DFT results

formula	space group	case	theory	result
NiGeO$_{3}$ (0001) surface	No. 148	film thickness 13.6 Å	hybrid DFT (HSE06)	magnetization M 0.4 μB/atom
SbNSe	No. 14	-	rev-vdW-DF2	average distance between Se and its 2 nearest neighbours 2.643 angstrom
Ca$_{2}$MnSe$_{3}$	No. 63	Mn-site Cu, site fraction 1/6	PET-OMat-S (machine-learned potential)	energy of substitution 0.3 eV
In3Ga3P4As2	P1	Sn substituting for As (site 1 of 2), 1 in 6	DFT (r2SCAN)	energy of substitution 2.1 eV
HgPb$_{2}$Br$_{4}$ (001) surface	No. 12	film thickness 14.4 Å	SOGGA	valence band maximum below the vacuum level 6.4 eV
VMoIr6	P-6m2	neutral Mo-on-Ir antisite (site 2 of 2), 24-atom cell	DFT (LDA)	density of states within about 0.4 eV of the Fermi energy 0.600 states/eV per atom
Au$_{3}$Ag$_{7}$ (100) surface	No. 12	film thickness 7.9 Å	DFT (PBEsol)	mean nearest-neighbour distance 2.790 angstrom; height difference between the highest and lowest nuclei in the film 6.779 angstrom; min. internuclear distance 2.772 angstrom
SnSi$_{4}$CGe$_{4}$	No. 119	C-site B, site fraction 1/5	r²SCAN+SOC	density of states within about 0.4 eV of the Fermi energy 0.117 states/eV per atom